{"formula": "tetragonal potassium indium bromide (K3InBr4)", "sg": "I4/mmm", "xc": "PET-OMat-S (machine-learned potential)", "remark": "without LO-TO splitting", "highest zone-center phonon frequency [cm⁻¹]": 109}
{"formula": "hexagonal intermetallic Y3CuAl5", "sg": "P-62m", "xc": "r2SCAN meta-GGA", "formation energy [eV per atom]": -0.55}